Compound	Symmetry	Functional	Result
Ba3Te	R-3m, rhombohedral	r²SCAN+rVV10	dNN(Ba–Te) 3.46 angstrom; closest Ba–Ba contact distance 4.73 angstrom
TlHgGaCl4	C2/m	r²SCAN+rVV10	energy above the hull (EAH) 87 meV atom⁻¹; cohesive energy (E_coh) 2.74 eV per atom; D_calc 4.33 g cm⁻³; ΔHf (incl. SOC) -1.079 eV per atom
C20H16N6O8S2	P-1, triclinic	r²SCAN+rVV10 shifted to the HSE06 gap	refractive index at 589 nm in a direction 45° from the b axis 1.60; index of refraction at 18° to the a-axis for a wavelength of 589 nm 2.08; 589 nm refractive index for polarization 12° off the c-axis 2.35
Li3Cu3MnO8	R-3m, rhombohedral	r2SCAN	dNN(Mn–O) 1.88 angstrom; dNN(Cu–O) 1.98 angstrom; dNN(Li–O) 2.11 angstrom
Na2Ni2NpS4	C2/m, monoclinic	r2SCAN	electron DOS effective mass 3.8 mₑ; electron effective density of states (Nc) at 300 K 1.9e+20 cm⁻³; E(next same-spin CB) − E(lowest CB) 0.12 eV; effective hole mass 2.7 mₑ; m*_DOS,h 4.4 mₑ; effective density of states in the valence band at 300 K 2.3e+20 cm⁻³
Hf2MnAl3	P6_3/mmc, hexagonal	r2SCAN	average Hf Bader charge 1.00 e; average Mn Bader charge -1.08 e; average Al Bader charge -0.31 e
La3Ni4Zn4	Immm	r2SCAN	CIE L* 82; redness (a*) 0.00; b* coordinate in CIELAB colour space 2; CIELAB chroma 2
C7H2Br2FN	P2_1/c, monoclinic	r²SCAN+rVV10	cell volume per atom 14.3 Å³ per atom
C5H5AgN2O4	C2/c, monoclinic	r²SCAN+rVV10	energy above the hull (EAH) 442 meV atom⁻¹; cohesive energy (E_coh) 4.63 eV per atom; D_calc 2.60 g cm⁻³
DyErO2Te	P2_1/m, monoclinic	r2SCAN	dNN(Er–O) 2.19 angstrom; dNN(Dy–O) 2.24 angstrom; dNN(Er–Te) 3.14 angstrom
ZrAuZn4	P6/mmm, hexagonal	r2SCAN	11 component of the elastic stiffness tensor in Voigt notation 206 GPa; 12 component of the elastic stiffness tensor in Voigt notation 74.2 GPa; 13 component of the elastic stiffness tensor in Voigt notation 77.1 GPa; 33 component of the elastic stiffness tensor in Voigt notation 186 GPa; 44 component of the elastic stiffness tensor in Voigt notation 29.9 GPa
Sc6RuTe2	P-62m	r2SCAN	DOS(EF) (with SOC) 0.96 per eV per atom